Simulation summary

Crystal, Space group, System, Theory, Remark, Result
clean MgO(100) surface, -, "ordered monolayer of the thiol C18H38S (R-SH → RS* + H*, R = octadecyl, H* on a surface anion), 4.55 × 10¹⁴ molecules/cm², 2 per cell", rev-vdW-DF2, "protons moved, so the layer isn't quite the equation's product", "number of gauche torsions along the tails, Ng 0 per cell; average number of bonds to the surface 1.5 per molecule; average S–Mg bond length (molecule–surface) 2.77 angstrom"
α-quartz SiO2(0001) with 9.7 geminal silanols per nm², -, "Cl atom (bonded to Ga; one of 3 alike) of intact adsorbed GaCl3, coverage 0.70 per nm²", PBEsol ΔSCF on r2SCAN+rVV10 geometries, "its lab check passed, but had no case like this", "EB(Cl 2p3/2) (adsorbate-free surface E_vac = 0, calibrated to one experimental line) 204.72 eV"
HfC, Fm-3m, "added Rh atom, having taken the site of one C, which it pushed off", r2SCAN, -, partial charge on rhodium from Bader analysis -1.11 e; μ(Rh) 0 μB; relaxation volume 20.7 Å³; minimum Rh-C distance 2.08 angstrom; minimum Rh-Hf distance 2.50 angstrom
amorphous In2O3 (a-In2O3), -, "O atom (bonded to 3 In; 3.46 Å from the defect) at two interstitial H from a split H2 (charge 0; as one H on metal and a hydroxyl; the metals nearest to either H are In at 1.7 Å, In at 2.7 Å, In at 2.8 Å, In at 2.9 Å and In at 3.2 Å)", r2SCAN, not checked against measurements; a learned potential made the glass; includes a lasting rearrangement of the glass; with the core hole its sign may differ, "ΔEB(O 1s, initial state) with respect to the pristine-film O average 0.12 eV; change in the atom's initial-state O 1s binding energy on introducing the defect -0.13 eV"
O in-diffusion at Si-terminated ZrSi2(021), -, "axes c < a < b, the most weakly bound atom of an adsorbed layer of 9.8 O atoms/nm² (6 per cell), with the others left on the surface, from its most stable site up to 2.58 Å deep to that 2.58 to 5.16 Å deep", RPBE on rescaled rev-vdW-DF2 geometries, "not checked against measurements; metastable, as a structure with a displaced host atom lies lower", overall electronic energy barrier (w/o ZPVE) 2.45 eV
hexagonal MoP, P-6m2, "B bound to the Mo vacancy, B coordinated by 3 P and 3 Mo", r2SCAN+rVV10 on rescaled r2SCAN geometries, not checked against measurements, "vacancy trapping energy of interstitial boron neglecting zero-point energy (positive when trapping is favorable) 0.82 eV; trapping energy of interstitial boron at the vacancy (positive if trapping is favourable, including r2SCAN zero-point energy) 0.82 eV"
"hydroxylated monoclinic HfO2(-111), with 2.3 terminal OH, 2.3 bridging OH and 2.3 H2O per nm²", -, "surface Hf atom (bonded to 6 O, and to S of the adsorbate; 2.0 Å below the adsorbate-free surface's top heavy atom) beside intact adsorbed EtSH, coverage 0.76 per nm²", r2SCAN ΔSCF on r2SCAN+rVV10 geometries, "its lab check passed, but had no case like this; its calibration, in a metal, may not carry over; less sure for a transition metal in a compound", "EB(Hf 4f7/2) (adsorbate-free surface E_vac = 0, calibrated to one experimental line) 21.04 eV"
cubic Ge, Fd-3m, "W_Ge at the 90° Shockley partial, Burgers vector 1/6⟨112⟩, line along ⟨110⟩, glide plane (111), core structure: glide set, with the double-period reconstruction, one defect per 16.1 Å of line", r2SCAN, this method missed its lab check in Si, "dislocation binding energy for a Fermi level 0.02 eV above the valence band maximum, positive if attractive 0.80 eV; dislocation binding energy for a Fermi level 0.24 eV above the valence band maximum, positive if attractive 0.99 eV"
initially clean Rh(111) after adsorption of 12.1 Cl atoms per nm², -, "removal of one surface atom as RhCl2(g), simulation cell with a 0.75 nm² cross-section parallel to the surface", r2SCAN+rVV10, "not checked against measurements; a rebuilt layer, which a real surface needn't reach; an upper bound; r2SCAN+rVV10's magnetism here may be an artefact", "E_removal (easiest site found, any ligands from the surface) 2.72 eV"
near-interface Ga_Hf in an a-HfO2/a-In3GaZn2O8 stack, -, "layer: amorphous HfO2, distance from interface 2: 5.8 Å, bonded atoms: 6 O", r2SCAN, one site in one model; involves a charge at which the stack's own anions bond to each other; the same calculation in HSE06 missed its lab check, (+1/-1) charge transition level above the VBM of amorphous In3GaZn2O8 0.43 eV
reaction 2 Co(iPr-amd)2(g) + SiH2I2(g) → Co2Si(s) + 2 HiPr-amd(g) + 2 CH3CH(CH3)NCCH2(g) + 2 CH3CN(g) + C2H4(g) + 2 H2(g) + 2 HI(g), -, "HiPr-amd: N,N'-diisopropylacetamidine, iPr-amd: N,N'-diisopropylacetamidinate", rev-vdW-DF2, "this method missed its lab check, putting depositions too far uphill", "ΔE_elec of reaction 4.14 eV; thermodynamic driving force as ΔG of reaction at 200 °C, each gas at 1 bar -2.98 eV; thermodynamic driving force as ΔG of reaction at 300 °C, each gas at 1 bar -4.26 eV; thermodynamic driving force as ΔG of reaction at 400 °C, each gas at 1 bar -5.54 eV"
"MoO2Cl2 + HCOOH → MoO(HCOO)(OH)Cl2 (addition, gas phase)", -, -, ωB97X-D3(BJ), -, distance in the product between the formerly bonded H and O atoms 4.00 angstrom; H–O Mayer bond order in the product (broken bond) 0.00; interatomic distance R(Mo-O) of the newly created bond in the product 2.04 angstrom; Mayer bond order of the new Mo-O bond in the product 1.00; interatomic distance R(H-O) of the newly created bond in the product 0.97 angstrom; Mayer bond order of the new H-O bond in the product 0.91